At the HSE06 level, Os7Ru2As6 [R3] (remark: doubtful: it includes the strain energy of another functional's geometry) shows a mixing enthalpy with respect to P-3m1 Ru$_{3}$As$_{2}$ and P-3m1 Os$_{3}$As$_{2}$ of -0.210 meV atom⁻¹. At the r2SCAN level, Ru substituting for Bi in Bi2Si3O9 [P63/m] (1 in 4) shows an a-axis lattice constant of 6.680 Å, a c-axis length of 9.563 Å, an average distance from the dopant site to its 3 nearest neighbors of 1.951 Å and a volume change per atom of -4.209 %. At the HSE06 level, a (100)-oriented surface of Ag$_{3}$MnS$_{4}$ [I-42m] (14.0 Å film) (remark: doubtful: it includes the strain energy of another functional's geometry) shows a surface energy of 0.27 J m-2. According to SevenNet-0 (machine-learned potential), Pb incorporated on the In sublattice in In$_{3}$Au$_{3}$Sb [R-3] (1 in 12) has a substitution energy E$_{sub}$ of 0.22 eV. At the PBEsol level, neutral As on the Ga site (site 4 of 4) in Al$_{3}$Ga$_{4}$P$_{2}$As$_{5}$ [Cm] (42-atom cell, from the pure elements) shows an energy of formation of 2.06 eV. According to PBEsol, the (010) surface of Mg4La2PtAg [Amm2] (4.4 Å film) has a surface energy of 0.97 J m-2. At the mBEEF level, a freestanding sheet of Al$_{2}$MgSe$_{4}$ shows an electron affinity χ of 3.37 eV. At the WC level, P incorporated on the C sublattice (site 1 of 2) in Ti$_{4}$C$_{3}$Sb [P6$_{3}$/mmc] (16.7% P) shows a density of states within about 0.4 eV of the Fermi energy of 0.460 states/eV per atom.